AuSO4 (gold(II) sulfate) (space group I-4) / AM05 (remark: doubtful: a missing or small moment may come from starting with too little spin, or none) / near-Fermi-level density of states (DOS, window half-width ≈ 0.2 eV): 0.638 states/eV per atom
Fe2TiSi3 (space group Cmmm) / vdW-DF2 / near-Fermi-level density of states (DOS, window half-width ≈ 0.2 eV): 0.638 states/eV per atom
InBPSb (space group P-4m2) / DFT-PBEsol (remark: doubtful) / near-Fermi-level density of states (DOS, window half-width ≈ 0.2 eV): 0.276 states/eV per atom
MoTaS2Se2 (space group R3m) / HSE06+D3(BJ) / near-Fermi-level density of states (DOS, window half-width ≈ 0.2 eV): 0.275 states/eV per atom
NbC2 (niobium dicarbide) (space group P6/mmm) / DFT (LDA) / near-Fermi-level density of states (DOS, window half-width ≈ 0.2 eV): 0.442 states/eV per atom / avg. Fermi velocity v_F: 8.494 10⁵ m/s
Al4Co3 (space group I4/mmm), biaxial ε_∥ = +1.5%, (001) plane / DFT-PBEsol / near-Fermi-level density of states (DOS, window half-width ≈ 0.2 eV): 0.677 states/eV per atom / degree of spin polarisation around E_F: -31.17 % / maximum local spin moment: 0.975 μ_B / magnetocrystalline anisotropy energy density (positive for an easy axis): -0.902 MJ/m³ / element-resolved orbital moment for the most magnetic element: 0.042 μ_B / total energy per atom referenced to zero strain: 3.302 meV atom⁻¹
CoHf4Zr (space group P4/mmm), uniaxially strained by +1.2% along [001] / DFT (r2SCAN) / near-Fermi-level density of states (DOS, window half-width ≈ 0.2 eV): 1.043 states/eV per atom / total energy per atom referenced to zero strain: 0.609 meV atom⁻¹ / uniaxial stress (tension positive): 0.764 GPa
Al4Ni (space group I4/m), biaxial ε_∥ = +1.2%, (001) plane / hybrid DFT (HSE06) / near-Fermi-level density of states (DOS, window half-width ≈ 0.2 eV): 0.336 states/eV per atom / total energy per atom referenced to zero strain: 2.062 meV atom⁻¹ / average in-plane stress (tensile positive): 2.052 GPa
Ba2Zr2S5 (space group P4/mmm) / SCAN / near-Fermi-level density of states (DOS, window half-width ≈ 0.2 eV): 0.406 states/eV per atom
Al2NiCo3 (space group Cm), biaxial ε_∥ = -0.8%, (100) plane / hybrid DFT (HSE06) / near-Fermi-level density of states (DOS, window half-width ≈ 0.2 eV): 0.255 states/eV per atom / degree of spin polarisation around E_F: -11.79 % / maximum local spin moment: 1.792 μ_B
Sn2CuPd2Au (space group P3m1), uniaxial ε_[1-100] = +1%, ε_⊥ = 0 / r²SCAN+D3(BJ)+SOC / near-Fermi-level density of states (DOS, window half-width ≈ 0.2 eV): 0.288 states/eV per atom / total energy per atom referenced to zero strain: 0.968 meV atom⁻¹ / uniaxial stress (tension positive): 1.830 GPa
NiCrW (space group Imma), biaxial ε_∥ = -2%, (010) plane / optPBE-vdW / near-Fermi-level density of states (DOS, window half-width ≈ 0.2 eV): 1.145 states/eV per atom / total energy per atom referenced to zero strain: 13.02 meV atom⁻¹ / average in-plane stress (tensile positive): -8.391 GPa
Co2BaSi (space group P63/mmc), biaxial ε_∥ = -3.6%, (0001) plane / DFT (r2SCAN) / near-Fermi-level density of states (DOS, window half-width ≈ 0.2 eV): 0.432 states/eV per atom / degree of spin polarisation around E_F: 15.31 % / maximum local spin moment: 1.613 μ_B
rock-salt lanthanum monosulfide (space group Fm-3m) / r²SCAN+rVV10 / near-Fermi-level density of states (DOS, window half-width ≈ 0.2 eV): 0.547 states/eV per atom
MnSe2 (manganese diselenide) (space group R-3m) / DFT (LDA) / near-Fermi-level density of states (DOS, window half-width ≈ 0.2 eV): 0.626 states/eV per atom / degree of spin polarisation around E_F: -27.37 % / maximum local spin moment: 2.777 μ_B; vs measured: MnSe2 (pyrite, Pa-3): ordered moment = 5 μB (for Mn)
InAuPd4 (space group C2/m) / DFT-PBEsol / near-Fermi-level density of states (DOS, window half-width ≈ 0.2 eV): 0.484 states/eV per atom / Hill shear modulus: 51.65 GPa / aggregate Young's modulus Y (VRH): 141.3 GPa / ν_H: 0.368 / polycrystalline P-wave velocity: 4.359 km/s / v_t (polycrystal): 1.990 km/s